DFT results

Crystal, Space group, Case, Theory, Remark, Result
O6Pb2TaY, C2/c, -, DFT (r2SCAN), with spin-orbit coupling, energy above the convex hull of competing phases 54 meV per atom
Li4Mn7O16, R-3m, -, r2SCAN+U, the magnetic order is undecided, maximum atomic magnetic moment μ_max 3.22 Bohr magnetons; saturation magnetic polarisation J_s 0.13 T; absolute spin polarisation at the Fermi level 100 %; energetic preference for ferromagnetism over the lowest-lying alternative ordering -1 meV per magnetic atom
LiEuN, P42/mmc, "neutral N vacancy, N-rich", DFT (r2SCAN), -, defect formation enthalpy ΔH_f 2.7 eV
CHfO32Sc7V7, Fmm2, -, DFT (r2SCAN), -, ρ 4.16 g/cm³; energy above the convex hull of competing phases 27 meV per atom; cohesion energy 6.50 eV atom⁻¹
CaMn(BO3)2, R-3, "ion: Cu, by: interstitial, directions: 1", "HSE06 (on a learned potential's structures, which DFT didn't relax again where its forces were small, with any size correction from that potential's own relaxations, and in HSE06's lattice)", -, lowest barrier to long-range interstitial Cu migration with the HSE06 hybrid functional 0.14 eV
HgO3V, P-1, H_i defect, the study of a defect in HSE06 (with r2SCAN+rVV10's lattice and size correction), -, depth of the deepest CTL from the closest band edge (HSE06 hybrid functional) 1.39 eV; E_C − E_D of interstitial hydrogen (HSE06) 1.39 eV; HSE06 formation energy of H_i⁺ at the VBM (H2 gas reference) -1.40 eV
VNi2Be, P63/mmc, "(20-23) surface, no spin", DFT-PBEsol, -, surface energy per unit area 2.6 J m⁻²
CsGe2Hf2S2, I4/mmm, -, r2SCAN+rVV10, -, ρ 7.87 g/cm³; cohesion energy 5.13 eV atom⁻¹; DOS at the Fermi level 0.346 per eV per atom
Ga3GeSr2(111) slab, Fmmm, -, RPBE, -, C adsorption energy (RPBE) 3.46 eV
Ag17F9Pd, P3m1, -, DFT (r2SCAN), -, ρ 8.82 g/cm³; energy above the convex hull of competing phases 12 meV per atom; cohesion energy 3.07 eV atom⁻¹; DOS at the Fermi level 0.13 per eV per atom
Hf2Lu2N3, R-3m, -, DFT (r2SCAN), -, G-modulus 142 GPa; Young's modulus of elasticity 342 GPa
Cu3Ir8Li4Sb4Sc3Sn6Zr7(314) slab, Cm, -, DFT (r2SCAN), may be polar, surface energy per unit area 1.6 J m⁻²